Simulation summary

amorphous InGaZnO4 with a low mass density of 4.75 g cm⁻³, Zn atom (bonded to 4 O; 3.69 Å from the defect) at interstitial H (charge +1; as a hydroxyl; nearest metals In at 2.6 Å, In at 2.6 Å, Zn at 3.7 Å, Zn at 3.7 Å and Zn at 3.8 Å) by HSE06 on r2SCAN geometries (remark: such values missed their lab check; a learned potential made the glass) → nuclear quadrupole coupling constant C_Q of ⁶⁷Zn 24.1 MHz